First-principles data

cubic ordered Na0.75Li0.25H (Pm-3m) by DFT (PBEsol) (remark: doubtful: the cell and its end members may not have kept one structure) -> mixing enthalpy with respect to Fm-3m LiH and Fm-3m NaH 43.15 meV/atom